| Compound | Symmetry | System | Theory | Result |
|---|---|---|---|---|
| LAO | I4/mcm | (310) face | r²SCAN | surface energy 1.57 J m-2 |
| Hf6BC5 | C2/m | - | linear response in r2SCAN | λ 0.22 |